Simulation summary

| formula | space group | case | functional | result |
|---|---|---|---|---|
| RuIrO4 | I4_1md | - | PBEsol+DMFT | maximum dynamically screened moment of a d shell in the paramagnetic state 0.344 μ_B; maximum instantaneous local moment of a d shell 1.497 μ_B; mass enhancement m*/m 1.253 |
| SrCu3O4 | Pm-3n | - | PBEsol+DMFT | maximum dynamically screened moment of a d shell in the paramagnetic state 0.822 μ_B; maximum instantaneous local moment of a d shell 0.933 μ_B |
| (110) RuIr2Co surface | P4/mmm | 3.8 Å film | PBEsol+DMFT | maximum dynamically screened moment of a d shell in the paramagnetic state 0.915 μ_B; maximum instantaneous local moment of a d shell 1.679 μ_B; mass enhancement m*/m 1.630 |
| Pd5HgSe | P4/mmm | chlorine replacing selenium, 1 in 4 | PBEsol+DMFT | maximum dynamically screened moment of a d shell in the paramagnetic state 0.025 μ_B; maximum instantaneous local moment of a d shell 0.684 μ_B |
| (100) LaFeCN surface | P4/nmm | 5.4 Å film | PBEsol+DMFT | maximum dynamically screened moment of a d shell in the paramagnetic state 1.709 μ_B; maximum instantaneous local moment of a d shell 2.284 μ_B; mass enhancement m*/m 3.005 |
| Rh3Pt | P63/mmc | - | PBEsol+DMFT | maximum dynamically screened moment of a d shell in the paramagnetic state 0.207 μ_B; maximum instantaneous local moment of a d shell 1.328 μ_B; mass enhancement m*/m 1.232 |
| FeCo5 | P-3m1 | - | PBEsol+DMFT | maximum dynamically screened moment of a d shell in the paramagnetic state 2.289 μ_B; maximum instantaneous local moment of a d shell 2.612 μ_B |
| ScMn2Al5 | I4/mmm | - | PBEsol+DMFT | maximum dynamically screened moment of a d shell in the paramagnetic state 2.613 μ_B; maximum instantaneous local moment of a d shell 3.009 μ_B |
| A15 Mo3Pt | Pm-3n | palladium replacing molybdenum, 4.17% Pd | PBEsol+DMFT | maximum dynamically screened moment of a d shell in the paramagnetic state 0.145 μ_B; maximum instantaneous local moment of a d shell 1.794 μ_B |
| (101) Co2ZnAl3 surface | P4/mmm | 5.5 Å film | PBEsol+DMFT | maximum dynamically screened moment of a d shell in the paramagnetic state 0.467 μ_B; maximum instantaneous local moment of a d shell 1.408 μ_B; mass enhancement m*/m 1.601 |
| Y2MnSe4 | I4_1/amd | - | PBEsol+DMFT | maximum dynamically screened moment of a d shell in the paramagnetic state 4.811 μ_B; maximum instantaneous local moment of a d shell 4.831 μ_B |
| KLiMnCl6 | P312 | (11-20) surface, 6.2 Å film | PBEsol+DMFT | maximum dynamically screened moment of a d shell in the paramagnetic state 4.027 μ_B; maximum instantaneous local moment of a d shell 4.129 μ_B |
| Y2RhAl8 | P4/mmm | - | PBEsol+DMFT | maximum dynamically screened moment of a d shell in the paramagnetic state 0.018 μ_B; maximum instantaneous local moment of a d shell 1.095 μ_B |
| Fe4Al3Si | P4/mmm | (110) surface, 6.0 Å film | PBEsol+DMFT | maximum dynamically screened moment of a d shell in the paramagnetic state 1.361 μ_B; maximum instantaneous local moment of a d shell 2.040 μ_B; mass enhancement m*/m 2.342 |
| rutile VO2 | - | - | PBEsol+DMFT | maximum dynamically screened moment of a d shell in the paramagnetic state 0.653 μ_B; maximum instantaneous local moment of a d shell 1.573 μ_B; mass enhancement m*/m 2.030 |
| MoRu4Co | P-6m2 | - | PBEsol+DMFT | maximum dynamically screened moment of a d shell in the paramagnetic state 0.692 μ_B; maximum instantaneous local moment of a d shell 1.766 μ_B; mass enhancement m*/m 1.534 |